Formula; Case; Functional; Remark; Result
restructured bare β-Si3N4(0001) surface; one impact of a neutral 5 eV Cl atom, at normal incidence, aim 0.1 Å from the highest Si, passing 0.10 Å from Si 0.6 Å beneath the top and 1.66 Å from N at the top, slab at T = 0 K; PBEsol on r²SCAN geometries; "not checked against measurements; one trajectory, not a mean"; energy of the relaxed slab containing the Cl, plus the ejecta at rest, minus that of the untouched slab and the free projectile -1.59 eV
pristine monoclinic HfO2(-111); one impact of a neutral 5 eV Cl atom, 0 K slab, normal-incidence trajectory whose line lies 0.80 Å from O 1.2 Å under the top and 1.59 Å from Hf 1.2 Å under the top; RPBE on r²SCAN geometries; "not checked against measurements; one trajectory, not a mean"; energy of the relaxed slab containing the Cl, plus the ejecta at rest, minus that of the untouched slab and the free projectile -0.90 eV
reconstructed F-terminated amorphous SiO2; one impact of a neutral 35 eV Ar atom, incident along the normal, aimed at a point 0.1 Å from the highest atom, which is F, on a line that passes 0.10 Å from F 0.8 Å above the top and 1.02 Å from Si 0.4 Å below the top, slab at 0 K; RPBE on r²SCAN geometries; "not checked against measurements; a longer run might end differently; the slab is thin for this impact; one trajectory, not a mean; a learned potential made the glass"; net energy change of the relaxed slab plus any departed species at rest, relative to the pristine slab and the free projectile 4.60 eV
bare Si(100), with buckled dimers (p(2×2)); one impact of a neutral 35 eV Ar atom, incident along the normal, on a line that passes 1.79 Å from Si at the top and 0.84 Å from Si 1.4 Å below the top, slab at 0 K; PBEsol on r²SCAN geometries; "not checked against measurements; not converged with the k-mesh; one trajectory, not a mean"; net energy change of the relaxed slab plus any departed species at rest, relative to the pristine slab and the free projectile 5.24 eV
bare TiN(100) surface; one impact of a neutral 50 eV Ar atom, incident at 30° from the normal, on a line that passes 0.06 Å from N at the top and 1.98 Å from Ti 0.2 Å below the top, slab at 0 K; RPBE on r²SCAN geometries; "not checked against measurements; one trajectory, not a mean"; net energy change of the relaxed slab plus any departed species at rest, relative to the pristine slab and the free projectile 4.34 eV